Relaxed structures from a DFT study of the reaction Ge-H* + Ti(NMe2)4 → Ge-Ti(NMe2)3* + HNMe2 (ligand exchange on a hydrogen-ended surface) on Ge(100)-(2×1), with one H on each dimer atom

They can include metastable forms and reference structures, such as a clean host or a free molecule. Learned potentials proposed many of the starting structures, and made any amorphous part.

A slab (C8Ge56H48N4Ti), relaxed in r2SCAN+rVV10 with the first 32 atoms held:
117
Lattice="11.3135 0 0 0 11.3135 0 0 0 30" pbc="T T F"
H 3.677 0.849 6.007
H 9.331 0.846 6
H 4.808 1.98 6.007
H 10.467 1.982 6
H 0.846 3.674 6
H 6.505 3.677 6.007
H 1.982 4.811 6
H 7.637 4.808 6.007
H 3.674 6.503 6
H 9.334 6.505 6.007
H 4.811 7.639 6
H 10.465 7.637 6.007
H 0.849 9.334 6.007
H 6.503 9.331 6
H 1.98 10.465 6.007
H 7.639 10.467 6
Ge 2.828 0 6.937
Ge 8.485 0 6.937
Ge 0 2.828 6.937
Ge 5.657 2.828 6.937
Ge 2.828 5.657 6.937
Ge 8.485 5.657 6.937
Ge 0 8.485 6.937
Ge 5.657 8.485 6.937
Ge 1.414 1.414 8.352
Ge 7.071 1.414 8.352
Ge 4.243 4.243 8.352
Ge 9.899 4.243 8.352
Ge 1.414 7.071 8.352
Ge 7.071 7.071 8.352
Ge 4.243 9.899 8.352
Ge 9.899 9.899 8.352
Ge 11.29 0.023 9.757
Ge 8.506 2.807 9.758
Ge 2.807 2.85 9.758
Ge 0.02 5.637 9.757
Ge 5.636 5.679 9.759
Ge 2.853 8.463 9.756
Ge 8.461 8.507 9.759
Ge 5.681 11.289 9.757
Ge 4.246 1.413 11.08
Ge 7.072 4.243 11.085
Ge 9.896 7.071 11.085
Ge 1.416 9.901 11.078
Ge 1.414 4.246 11.249
Ge 9.894 1.412 11.253
Ge 4.248 7.075 11.254
Ge 7.068 9.897 11.258
Ge 5.659 2.825 12.444
Ge 11.311 8.492 12.437
Ge 2.834 11.31 12.439
Ge 8.483 5.657 12.452
Ge 11.309 2.832 12.703
Ge 2.831 5.662 12.705
Ge 5.658 8.486 12.728
Ge 8.481 11.31 12.718
Ge 1.496 1.338 13.977
Ge 6.986 1.494 14.009
Ge 4.325 4.165 13.991
Ge 9.819 4.322 14.004
Ge 7.161 6.99 14.019
Ge 1.331 7.158 13.986
Ge 9.978 9.812 14.004
Ge 4.154 9.983 14.016
Ge 3.343 2.312 15.246
Ge 0.529 10.8 15.241
Ge 5.105 0.551 15.261
Ge 7.957 3.354 15.266
Ge 6.189 5.115 15.259
Ge 10.796 6.185 15.252
Ge 9.029 7.949 15.277
Ge 2.274 9.023 15.257
H 5.454 0.2 16.717
H 2.96 2.688 16.688
H 8.328 2.976 16.712
H 5.797 5.461 16.705
H 11.214 5.799 16.681
H 8.657 8.328 16.723
H 2.599 8.646 16.711
H 0.185 11.207 16.683
H 8.975 10.767 16.805
H 5.135 9.099 16.884
H 6.324 7.847 17.277
H 7.431 11.101 17.614
C 5.449 8.381 17.658
H 8.67 5.633 17.842
H 4.633 7.649 17.771
C 8.497 10.946 17.783
H 8.927 0.565 18.179
H 10.676 9.291 18.162
H 9.773 6.859 18.486
N 8.698 9.846 18.689
C 8.99 6.151 18.764
H 4.238 10.503 18.764
H 6.49 5.306 18.933
N 5.757 9.047 18.905
C 10.085 9.624 19.031
H 9.439 5.388 19.418
N 7.889 6.823 19.402
H 10.559 10.537 19.422
C 4.619 9.738 19.458
Ti 7.493 8.692 19.615
H 3.785 9.047 19.661
C 6.842 5.901 19.79
H 10.173 8.851 19.804
H 5.978 6.439 20.195
H 4.891 10.228 20.393
H 7.187 5.195 20.56
H 7.836 11.222 21.015
N 7.462 9.207 21.458
C 7.688 10.572 21.88
H 7.118 7.294 22.246
H 8.576 10.655 22.525
H 6.834 10.961 22.455
C 7.263 8.321 22.582
H 6.384 8.613 23.175
H 8.13 8.333 23.261

A slab (C8Ge56H48N4Ti), relaxed in r2SCAN+rVV10 with the first 32 atoms held:
117
Lattice="11.3135 0 0 0 11.3135 0 0 0 30" pbc="T T F"
H 3.677 0.849 6.007
H 9.331 0.846 6
H 4.808 1.98 6.007
H 10.467 1.982 6
H 0.846 3.674 6
H 6.505 3.677 6.007
H 1.982 4.811 6
H 7.637 4.808 6.007
H 3.674 6.503 6
H 9.334 6.505 6.007
H 4.811 7.639 6
H 10.465 7.637 6.007
H 0.849 9.334 6.007
H 6.503 9.331 6
H 1.98 10.465 6.007
H 7.639 10.467 6
Ge 2.828 0 6.937
Ge 8.485 0 6.937
Ge 0 2.828 6.937
Ge 5.657 2.828 6.937
Ge 2.828 5.657 6.937
Ge 8.485 5.657 6.937
Ge 0 8.485 6.937
Ge 5.657 8.485 6.937
Ge 1.414 1.414 8.352
Ge 7.071 1.414 8.352
Ge 4.243 4.243 8.352
Ge 9.899 4.243 8.352
Ge 1.414 7.071 8.352
Ge 7.071 7.071 8.352
Ge 4.243 9.899 8.352
Ge 9.899 9.899 8.352
Ge 11.289 0.021 9.758
Ge 8.506 2.807 9.758
Ge 2.806 2.852 9.758
Ge 0.018 5.637 9.757
Ge 5.635 5.677 9.759
Ge 2.852 8.463 9.756
Ge 8.464 8.509 9.76
Ge 5.682 11.289 9.755
Ge 4.247 1.413 11.076
Ge 7.072 4.242 11.087
Ge 9.898 7.072 11.089
Ge 1.412 9.896 11.08
Ge 1.408 4.245 11.25
Ge 9.893 1.412 11.255
Ge 4.246 7.073 11.253
Ge 7.075 9.903 11.257
Ge 2.828 0.003 12.429
Ge 5.664 2.816 12.445
Ge 0.005 8.483 12.45
Ge 8.478 5.663 12.451
Ge 8.485 0.001 12.729
Ge 11.304 2.83 12.708
Ge 2.824 5.66 12.704
Ge 5.662 8.488 12.714
Ge 1.493 1.334 13.982
Ge 6.988 1.498 14.031
Ge 4.318 4.157 13.974
Ge 9.81 4.327 14.001
Ge 7.156 7.001 14.02
Ge 1.337 7.151 14.011
Ge 9.986 9.811 14.008
Ge 4.158 9.987 13.986
Ge 3.344 2.308 15.244
Ge 6.159 5.13 15.246
Ge 0.541 10.787 15.249
Ge 5.098 0.537 15.26
Ge 7.942 3.383 15.273
Ge 10.785 6.18 15.264
Ge 9.034 7.952 15.279
Ge 2.31 9.022 15.257
H 9.04 0.367 16.58
H 5.417 0.149 16.713
H 2.964 2.689 16.686
H 8.323 3.044 16.725
H 5.72 5.479 16.677
H 11.152 5.788 16.707
H 8.711 8.328 16.736
H 2.721 8.661 16.696
H 0.174 11.188 16.686
H 7.849 10.413 16.919
H 6.174 8.443 17.414
C 8.384 11.256 17.36
H 7.645 0.723 17.604
H 7.686 6.378 17.62
H 0.347 9.418 18.079
H 0.772 7.697 18.155
H 10.534 1.118 18.405
C 6.348 8.584 18.495
N 9.137 10.852 18.518
C 7.745 6.635 18.69
H 6.283 9.658 18.698
C 0.517 8.582 18.758
N 7.631 8.056 18.899
H 5.52 8.092 19.026
C 9.828 0.663 19.116
H 8.701 6.266 19.064
H 6.937 6.088 19.196
H 9.129 1.452 19.433
H 1.401 8.814 19.375
N 10.66 8.349 19.567
Ti 8.975 9.242 19.56
H 10.401 0.349 19.993
H 11.063 6.32 20.009
C 10.851 7.274 20.516
H 9.957 7.138 21.132
H 0.382 7.478 21.192
H 6.525 9.311 21.288
N 8.587 9.676 21.395
H 10.594 10.065 21.865
C 7.276 9.658 22
C 9.604 10.114 22.324
H 6.974 10.658 22.349
H 9.436 11.148 22.662
H 7.242 8.988 22.873
H 9.622 9.48 23.224

A slab (C8Ge56H48N4Ti), relaxed in r2SCAN+rVV10 with the first 32 atoms held:
117
Lattice="11.3135 0 0 0 11.3135 0 0 0 30" pbc="T T F"
H 3.677 0.849 6.007
H 9.331 0.846 6
H 4.808 1.98 6.007
H 10.467 1.982 6
H 0.846 3.674 6
H 6.505 3.677 6.007
H 1.982 4.811 6
H 7.637 4.808 6.007
H 3.674 6.503 6
H 9.334 6.505 6.007
H 4.811 7.639 6
H 10.465 7.637 6.007
H 0.849 9.334 6.007
H 6.503 9.331 6
H 1.98 10.465 6.007
H 7.639 10.467 6
Ge 2.828 0 6.937
Ge 8.485 0 6.937
Ge 0 2.828 6.937
Ge 5.657 2.828 6.937
Ge 2.828 5.657 6.937
Ge 8.485 5.657 6.937
Ge 0 8.485 6.937
Ge 5.657 8.485 6.937
Ge 1.414 1.414 8.352
Ge 7.071 1.414 8.352
Ge 4.243 4.243 8.352
Ge 9.899 4.243 8.352
Ge 1.414 7.071 8.352
Ge 7.071 7.071 8.352
Ge 4.243 9.899 8.352
Ge 9.899 9.899 8.352
Ge 11.292 0.02 9.758
Ge 2.808 2.848 9.757
Ge 8.507 2.803 9.756
Ge 0.021 5.637 9.757
Ge 5.634 5.682 9.756
Ge 2.85 8.465 9.758
Ge 8.461 8.509 9.758
Ge 5.681 11.289 9.758
Ge 4.245 1.41 11.083
Ge 7.07 4.242 11.076
Ge 9.898 7.074 11.082
Ge 1.414 9.9 11.088
Ge 1.415 4.242 11.247
Ge 9.892 1.404 11.253
Ge 4.249 7.081 11.253
Ge 7.071 9.899 11.26
Ge 5.657 2.83 12.439
Ge 8.483 5.656 12.437
Ge 11.305 8.492 12.449
Ge 2.838 11.306 12.45
Ge 11.31 2.821 12.695
Ge 2.832 5.664 12.697
Ge 5.661 8.49 12.729
Ge 8.481 11.307 12.73
Ge 1.489 1.33 13.982
Ge 6.981 1.501 14.007
Ge 4.322 4.171 13.985
Ge 9.82 4.316 13.98
Ge 7.161 6.983 14.006
Ge 1.337 7.153 13.983
Ge 9.975 9.806 14.031
Ge 4.166 9.986 14.033
Ge 3.33 2.326 15.236
Ge 10.806 6.161 15.237
Ge 5.095 0.578 15.268
Ge 7.96 3.365 15.25
Ge 6.191 5.116 15.25
Ge 9.034 7.911 15.277
Ge 2.289 9.007 15.261
Ge 0.542 10.784 15.257
H 5.443 0.282 16.734
H 7.845 0.431 16.744
H 2.949 2.702 16.68
H 8.343 3.023 16.699
H 5.816 5.468 16.7
H 11.207 5.765 16.669
H 8.665 8.225 16.738
H 2.622 8.616 16.711
H 0.218 11.181 16.705
H 5.732 7.873 16.754
H 6.468 9.483 16.83
H 8.905 10.372 17.11
C 5.816 8.788 17.365
H 4.812 9.239 17.404
C 8.56 0.029 17.48
H 9.43 0.703 17.489
H 11.014 8.606 17.909
H 9.632 6.549 18.354
H 6.836 1.68 18.719
N 6.329 8.504 18.68
H 5.555 6.543 18.829
N 7.976 11.217 18.794
C 10.716 8.946 18.918
H 10.721 10.037 18.92
C 7.589 1.179 19.347
C 9.385 6.992 19.332
N 9.419 8.438 19.29
H 8.451 1.86 19.421
C 5.535 7.507 19.361
H 4.478 7.811 19.433
Ti 7.801 9.447 19.497
H 8.392 6.636 19.616
H 0.184 8.601 19.612
H 10.108 6.598 20.061
H 7.172 1.053 20.347
H 5.907 7.342 20.374
H 5.586 10.378 20.831
N 7.419 9.498 21.359
C 6.131 10.049 21.722
H 9.113 8.592 22.171
H 5.503 9.307 22.238
H 6.233 10.917 22.391
C 8.157 9.003 22.495
H 7.601 8.214 23.024
H 8.355 9.802 23.225

A slab (C8Ge56H48N4Ti), relaxed in r2SCAN+rVV10 with the first 32 atoms held:
117
Lattice="11.3135 0 0 0 11.3135 0 0 0 30" pbc="T T F"
H 3.677 0.848 6.007
H 9.331 0.846 6
H 4.808 1.98 6.007
H 10.467 1.982 6
H 0.846 3.674 6
H 6.505 3.677 6.007
H 1.982 4.811 6
H 7.637 4.808 6.007
H 3.674 6.503 6
H 9.334 6.505 6.007
H 4.811 7.639 6
H 10.465 7.637 6.007
H 0.848 9.334 6.007
H 6.503 9.331 6
H 1.98 10.465 6.007
H 7.639 10.467 6
Ge 2.828 0 6.937
Ge 8.485 0 6.937
Ge 0 2.828 6.937
Ge 5.657 2.828 6.937
Ge 2.828 5.657 6.937
Ge 8.485 5.657 6.937
Ge 0 8.485 6.937
Ge 5.657 8.485 6.937
Ge 1.414 1.414 8.352
Ge 7.071 1.414 8.352
Ge 4.243 4.243 8.352
Ge 9.899 4.243 8.352
Ge 1.414 7.071 8.352
Ge 7.071 7.071 8.352
Ge 4.243 9.899 8.352
Ge 9.899 9.899 8.352
Ge 11.291 0.021 9.758
Ge 8.507 2.805 9.756
Ge 2.805 2.852 9.757
Ge 0.02 5.638 9.758
Ge 5.634 5.68 9.758
Ge 2.85 8.464 9.758
Ge 8.464 8.507 9.76
Ge 5.682 11.289 9.757
Ge 4.243 1.412 11.077
Ge 7.071 4.242 11.078
Ge 9.9 7.073 11.09
Ge 1.413 9.897 11.085
Ge 9.896 1.411 11.253
Ge 1.412 4.246 11.252
Ge 4.243 7.075 11.254
Ge 7.072 9.898 11.257
Ge 5.656 2.826 12.435
Ge 8.482 5.654 12.443
Ge 2.833 11.311 12.44
Ge 11.312 8.489 12.456
Ge 11.309 2.829 12.705
Ge 2.825 5.664 12.71
Ge 5.659 8.486 12.719
Ge 8.485 11.31 12.72
Ge 1.496 1.334 13.983
Ge 6.984 1.498 13.999
Ge 4.324 4.163 13.984
Ge 9.815 4.322 13.998
Ge 7.159 6.989 14.003
Ge 1.333 7.156 14.012
Ge 9.978 9.814 14.022
Ge 4.162 9.984 14.008
Ge 3.349 2.31 15.243
Ge 5.112 0.549 15.255
Ge 7.95 3.358 15.258
Ge 6.181 5.124 15.25
Ge 10.78 6.182 15.259
Ge 9.014 7.944 15.277
Ge 2.3 9.023 15.271
Ge 0.538 10.796 15.259
H 5.466 0.202 16.708
H 2.97 2.687 16.686
H 8.334 2.963 16.696
H 5.768 5.492 16.686
H 11.156 5.791 16.7
H 8.63 8.271 16.73
H 2.685 8.651 16.715
H 6.253 8.886 16.72
H 0.184 11.222 16.694
H 7.913 10.684 17.491
H 0.061 8.372 17.579
C 6.079 8.675 17.79
H 5.84 7.616 17.892
H 10.246 9.654 18.035
H 8.79 5.74 18.051
H 5.198 9.264 18.086
H 7.34 4.751 18.289
C 10.914 8.892 18.438
C 7.596 10.4 18.509
N 7.229 9.004 18.591
C 8.177 5.239 18.807
H 6.757 11.056 18.786
H 0.417 9.404 18.97
H 0.256 6.384 19.053
H 8.424 10.625 19.192
H 8.788 4.442 19.261
N 10.202 7.978 19.292
N 7.702 6.182 19.797
C 11.071 6.962 19.846
Ti 8.336 7.983 19.767
H 5.965 5.108 20.325
H 10.504 6.259 20.461
H 0.547 7.401 20.475
C 6.861 5.549 20.787
H 6.18 9.488 21.145
H 7.39 4.734 21.305
H 6.539 6.275 21.533
N 8.074 8.678 21.531
C 6.888 9.38 21.969
H 9.939 8.027 22.239
H 7.13 10.384 22.35
C 9.046 8.547 22.592
H 6.381 8.842 22.784
H 9.362 9.528 22.977
H 8.639 7.98 23.443

A slab (C6Ge56H41N3Ti), relaxed in r2SCAN+rVV10 with the first 32 atoms held:
107
Lattice="11.3135 0 0 0 11.3135 0 0 0 30" pbc="T T F"
H 3.677 0.849 6.007
H 9.331 0.846 6
H 4.808 1.98 6.007
H 10.467 1.982 6
H 0.846 3.674 6
H 6.505 3.677 6.007
H 1.982 4.811 6
H 7.637 4.808 6.007
H 3.674 6.503 6
H 9.334 6.505 6.007
H 4.811 7.639 6
H 10.465 7.637 6.007
H 0.849 9.334 6.007
H 6.503 9.331 6
H 1.98 10.465 6.007
H 7.639 10.467 6
Ge 2.828 0 6.937
Ge 8.485 0 6.937
Ge 0 2.828 6.937
Ge 5.657 2.828 6.937
Ge 2.828 5.657 6.937
Ge 8.485 5.657 6.937
Ge 0 8.485 6.937
Ge 5.657 8.485 6.937
Ge 1.414 1.414 8.352
Ge 7.071 1.414 8.352
Ge 4.243 4.243 8.352
Ge 9.899 4.243 8.352
Ge 1.414 7.071 8.352
Ge 7.071 7.071 8.352
Ge 4.243 9.899 8.352
Ge 9.899 9.899 8.352
Ge 11.291 0.023 9.759
Ge 8.507 2.804 9.76
Ge 2.806 2.85 9.755
Ge 0.02 5.64 9.755
Ge 5.635 5.68 9.759
Ge 2.847 8.465 9.762
Ge 8.461 8.507 9.758
Ge 5.685 11.286 9.754
Ge 4.248 1.411 11.069
Ge 7.076 4.248 11.085
Ge 9.898 7.073 11.084
Ge 1.403 9.897 11.092
Ge 1.413 4.248 11.243
Ge 9.895 1.406 11.259
Ge 4.248 7.077 11.256
Ge 7.07 9.896 11.257
Ge 5.655 2.828 12.431
Ge 2.84 11.31 12.431
Ge 8.493 5.659 12.452
Ge 11.288 8.495 12.46
Ge 11.311 2.838 12.697
Ge 2.822 5.665 12.703
Ge 5.673 8.474 12.728
Ge 8.489 11.292 12.727
Ge 1.5 1.34 13.961
Ge 6.988 1.493 13.985
Ge 4.324 4.167 13.982
Ge 9.834 4.335 14.008
Ge 7.213 7.018 14.024
Ge 1.313 7.151 13.99
Ge 4.164 9.979 14.004
Ge 9.933 9.769 14.061
Ge 5.111 0.556 15.243
Ge 3.345 2.313 15.237
Ge 7.959 3.354 15.236
Ge 6.203 5.127 15.217
Ge 2.271 9.026 15.232
Ge 0.527 10.801 15.211
Ge 10.756 6.226 15.269
Ge 8.959 7.988 15.49
H 4.977 7.807 16.599
H 5.479 0.215 16.7
H 2.967 2.68 16.685
H 8.312 2.975 16.692
H 5.832 5.441 16.677
H 11.249 5.785 16.666
H 2.584 8.664 16.697
H 6.144 9.13 16.686
H 0.273 11.227 16.667
C 5.513 8.466 17.296
H 4.773 9.098 17.806
H 9.695 0.058 17.905
H 8.172 5.577 17.983
Ti 8.114 8.207 18.026
H 10.298 9.733 18.143
N 6.32 7.709 18.228
H 9.843 5.169 18.381
H 7.318 0.555 18.461
H 4.938 6.149 18.531
N 8.258 9.991 18.594
C 9.617 10.489 18.552
C 8.945 5.675 18.757
C 5.559 6.853 19.101
N 9.207 7.073 19.055
H 6.305 10.55 19.082
C 7.313 10.964 19.084
H 8.59 5.136 19.647
H 9.978 10.764 19.553
H 6.227 6.281 19.746
H 11.197 6.844 19.699
H 4.886 7.444 19.737
C 10.239 7.259 20.043
H 7.56 11.267 20.111
H 10.379 8.319 20.255
H 9.98 6.754 20.984

A slab (C6Ge56H41N3Ti), relaxed in r2SCAN+rVV10 with the first 32 atoms held:
107
Lattice="11.3135 0 0 0 11.3135 0 0 0 30" pbc="T T F"
H 3.677 0.849 6.007
H 9.331 0.846 6
H 4.808 1.98 6.007
H 10.467 1.982 6
H 0.846 3.674 6
H 6.505 3.677 6.007
H 1.982 4.811 6
H 7.637 4.808 6.007
H 3.674 6.503 6
H 9.334 6.505 6.007
H 4.811 7.639 6
H 10.465 7.637 6.007
H 0.849 9.334 6.007
H 6.503 9.331 6
H 1.98 10.465 6.007
H 7.639 10.467 6
Ge 2.828 0 6.937
Ge 8.485 0 6.937
Ge 0 2.828 6.937
Ge 5.657 2.828 6.937
Ge 2.828 5.657 6.937
Ge 8.485 5.657 6.937
Ge 0 8.485 6.937
Ge 5.657 8.485 6.937
Ge 1.414 1.414 8.352
Ge 7.071 1.414 8.352
Ge 4.243 4.243 8.352
Ge 9.899 4.243 8.352
Ge 1.414 7.071 8.352
Ge 7.071 7.071 8.352
Ge 4.243 9.899 8.352
Ge 9.899 9.899 8.352
Ge 11.291 0.023 9.759
Ge 8.507 2.804 9.76
Ge 2.807 2.85 9.755
Ge 0.02 5.64 9.755
Ge 5.635 5.679 9.759
Ge 2.847 8.465 9.762
Ge 8.462 8.507 9.758
Ge 5.686 11.286 9.754
Ge 4.25 1.411 11.07
Ge 7.075 4.246 11.085
Ge 9.898 7.073 11.085
Ge 1.404 9.898 11.09
Ge 1.413 4.247 11.243
Ge 9.894 1.406 11.259
Ge 4.247 7.076 11.256
Ge 7.071 9.896 11.258
Ge 5.657 2.827 12.434
Ge 2.841 11.309 12.43
Ge 8.492 5.657 12.45
Ge 11.289 8.496 12.46
Ge 11.31 2.838 12.698
Ge 2.823 5.663 12.703
Ge 5.672 8.472 12.726
Ge 8.49 11.294 12.729
Ge 1.501 1.34 13.961
Ge 6.99 1.494 13.991
Ge 4.324 4.166 13.983
Ge 9.833 4.336 14.009
Ge 7.21 7.015 14.021
Ge 1.313 7.151 13.989
Ge 4.165 9.977 14.001
Ge 9.935 9.771 14.061
Ge 5.112 0.551 15.243
Ge 3.347 2.31 15.238
Ge 7.96 3.357 15.242
Ge 6.201 5.128 15.219
Ge 2.272 9.025 15.23
Ge 0.531 10.8 15.212
Ge 10.755 6.227 15.267
Ge 8.956 7.988 15.48
H 5.473 0.2 16.699
H 2.969 2.678 16.686
H 8.318 2.981 16.698
H 5.827 5.444 16.679
H 11.247 5.79 16.666
H 4.933 7.735 16.662
H 2.584 8.664 16.696
H 6.069 9.087 16.691
H 0.291 11.227 16.67
C 5.475 8.418 17.331
H 9.518 0.131 17.714
H 4.737 9.04 17.856
H 8.246 5.609 18.045
Ti 8.103 8.249 18.008
H 10.209 9.851 18.004
N 6.33 7.696 18.248
C 9.515 10.598 18.411
H 7.156 0.558 18.457
H 9.923 5.264 18.474
H 4.981 6.127 18.636
N 8.187 10.041 18.557
C 9.008 5.758 18.821
N 9.226 7.173 19.066
C 7.232 10.978 19.092
C 5.623 6.842 19.167
H 6.245 10.521 19.16
H 9.92 10.942 19.373
H 8.661 5.247 19.73
H 6.328 6.285 19.783
H 11.201 7.008 19.767
H 4.979 7.435 19.832
C 10.232 7.429 20.066
H 7.529 11.31 20.097
H 10.353 8.501 20.22
H 9.957 6.973 21.027

A slab (C6Ge56H41N3Ti), relaxed in r2SCAN+rVV10 with the first 32 atoms held:
107
Lattice="11.3135 0 0 0 11.3135 0 0 0 30" pbc="T T F"
H 3.677 0.848 6.007
H 9.331 0.846 6
H 4.808 1.98 6.007
H 10.467 1.982 6
H 0.846 3.674 6
H 6.505 3.677 6.007
H 1.982 4.811 6
H 7.637 4.808 6.007
H 3.674 6.503 6
H 9.334 6.505 6.007
H 4.811 7.639 6
H 10.465 7.637 6.007
H 0.848 9.334 6.007
H 6.503 9.331 6
H 1.98 10.465 6.007
H 7.639 10.467 6
Ge 2.828 0 6.937
Ge 8.485 0 6.937
Ge 0 2.828 6.937
Ge 5.657 2.828 6.937
Ge 2.828 5.657 6.937
Ge 8.485 5.657 6.937
Ge 0 8.485 6.937
Ge 5.657 8.485 6.937
Ge 1.414 1.414 8.352
Ge 7.071 1.414 8.352
Ge 4.243 4.243 8.352
Ge 9.899 4.243 8.352
Ge 1.414 7.071 8.352
Ge 7.071 7.071 8.352
Ge 4.243 9.899 8.352
Ge 9.899 9.899 8.352
Ge 11.291 0.023 9.759
Ge 8.507 2.804 9.761
Ge 2.806 2.851 9.755
Ge 0.02 5.64 9.755
Ge 5.636 5.68 9.759
Ge 2.847 8.465 9.763
Ge 8.461 8.506 9.758
Ge 5.685 11.286 9.754
Ge 4.249 1.411 11.07
Ge 7.076 4.247 11.086
Ge 9.898 7.073 11.084
Ge 1.404 9.897 11.092
Ge 1.413 4.247 11.243
Ge 9.894 1.405 11.259
Ge 4.248 7.077 11.257
Ge 7.07 9.896 11.258
Ge 5.655 2.828 12.431
Ge 2.841 11.309 12.432
Ge 8.494 5.658 12.452
Ge 11.288 8.494 12.46
Ge 11.311 2.837 12.697
Ge 2.823 5.665 12.702
Ge 5.673 8.474 12.729
Ge 8.489 11.292 12.728
Ge 1.5 1.34 13.962
Ge 6.988 1.493 13.986
Ge 4.324 4.168 13.981
Ge 9.835 4.335 14.009
Ge 7.214 7.018 14.024
Ge 1.314 7.151 13.99
Ge 4.165 9.98 14.006
Ge 9.934 9.769 14.061
Ge 5.111 0.558 15.245
Ge 3.344 2.314 15.237
Ge 7.958 3.354 15.237
Ge 6.203 5.128 15.216
Ge 2.271 9.026 15.233
Ge 0.527 10.8 15.212
Ge 10.759 6.224 15.268
Ge 8.962 7.987 15.489
H 5 7.857 16.58
H 5.479 0.222 16.703
H 2.965 2.683 16.685
H 8.31 2.975 16.693
H 5.83 5.445 16.676
H 11.252 5.785 16.665
H 2.587 8.661 16.698
H 6.182 9.164 16.704
H 0.269 11.228 16.666
C 5.535 8.499 17.295
H 4.796 9.132 17.806
H 8.119 5.558 17.947
H 9.782 0.003 17.974
Ti 8.125 8.183 18.029
N 6.321 7.717 18.225
H 10.349 9.664 18.199
H 9.786 5.109 18.317
H 7.405 0.538 18.465
H 4.907 6.181 18.5
N 8.307 9.957 18.619
C 9.676 10.428 18.607
C 8.902 5.623 18.713
N 9.194 7.01 19.038
C 5.542 6.862 19.082
H 6.357 10.556 19.076
C 7.373 10.949 19.092
H 8.547 5.072 19.595
H 10.025 10.683 19.618
H 6.197 6.266 19.719
H 11.181 6.721 19.664
H 4.88 7.457 19.727
C 10.237 7.154 20.022
H 7.61 11.252 20.121
H 10.405 8.206 20.25
H 9.971 6.64 20.956

A slab (C6Ge56H41N3Ti), relaxed in r2SCAN+rVV10 with the first 32 atoms held:
107
Lattice="11.3135 0 0 0 11.3135 0 0 0 30" pbc="T T F"
H 3.677 0.849 6.007
H 9.331 0.846 6
H 4.808 1.98 6.007
H 10.467 1.982 6
H 0.846 3.674 6
H 6.505 3.677 6.007
H 1.982 4.811 6
H 7.637 4.808 6.007
H 3.674 6.503 6
H 9.334 6.505 6.007
H 4.811 7.639 6
H 10.465 7.637 6.007
H 0.849 9.334 6.007
H 6.503 9.331 6
H 1.98 10.465 6.007
H 7.639 10.467 6
Ge 2.828 0 6.937
Ge 8.485 0 6.937
Ge 0 2.828 6.937
Ge 5.657 2.828 6.937
Ge 2.828 5.657 6.937
Ge 8.485 5.657 6.937
Ge 0 8.485 6.937
Ge 5.657 8.485 6.937
Ge 1.414 1.414 8.352
Ge 7.071 1.414 8.352
Ge 4.243 4.243 8.352
Ge 9.899 4.243 8.352
Ge 1.414 7.071 8.352
Ge 7.071 7.071 8.352
Ge 4.243 9.899 8.352
Ge 9.899 9.899 8.352
Ge 11.292 0.023 9.759
Ge 8.507 2.804 9.761
Ge 2.806 2.85 9.755
Ge 0.02 5.639 9.754
Ge 5.636 5.68 9.759
Ge 2.848 8.465 9.762
Ge 8.461 8.506 9.758
Ge 5.684 11.286 9.754
Ge 4.247 1.41 11.07
Ge 7.076 4.248 11.085
Ge 9.898 7.072 11.083
Ge 1.404 9.897 11.092
Ge 1.413 4.247 11.244
Ge 9.894 1.405 11.259
Ge 4.249 7.078 11.257
Ge 7.069 9.896 11.257
Ge 5.655 2.828 12.43
Ge 2.84 11.31 12.434
Ge 8.494 5.659 12.453
Ge 11.289 8.493 12.458
Ge 11.31 2.836 12.698
Ge 2.823 5.666 12.7
Ge 5.674 8.475 12.731
Ge 8.489 11.292 12.727
Ge 1.497 1.339 13.964
Ge 6.987 1.494 13.984
Ge 4.323 4.169 13.979
Ge 9.834 4.334 14.009
Ge 7.216 7.019 14.027
Ge 1.316 7.152 13.989
Ge 4.164 9.981 14.01
Ge 9.934 9.767 14.057
Ge 5.11 0.562 15.245
Ge 3.342 2.317 15.236
Ge 7.957 3.354 15.235
Ge 6.201 5.128 15.215
Ge 2.27 9.026 15.236
Ge 0.521 10.799 15.213
Ge 10.763 6.222 15.267
Ge 8.97 7.986 15.49
H 5.036 7.919 16.545
H 5.481 0.235 16.705
H 2.965 2.686 16.684
H 8.308 2.97 16.69
H 5.825 5.444 16.674
H 11.254 5.782 16.666
H 2.589 8.658 16.7
H 6.233 9.209 16.7
H 0.245 11.222 16.666
C 5.569 8.546 17.275
H 4.831 9.182 17.782
H 8.084 5.544 17.891
Ti 8.148 8.169 18.035
H 9.914 11.265 18.125
N 6.332 7.744 18.205
H 9.735 5.054 18.279
H 10.425 9.591 18.32
H 7.525 0.534 18.484
H 4.88 6.24 18.459
C 8.853 5.574 18.673
N 8.372 9.929 18.655
C 9.754 10.36 18.721
N 9.164 6.946 19.041
H 6.422 10.575 19.043
C 5.531 6.897 19.051
C 7.446 10.942 19.1
H 8.471 5.006 19.532
H 6.171 6.277 19.679
H 11.124 6.596 19.718
H 4.886 7.5 19.704
H 10.059 10.572 19.756
C 10.179 7.041 20.059
H 7.651 11.23 20.141
H 10.363 8.083 20.322
H 9.874 6.508 20.97
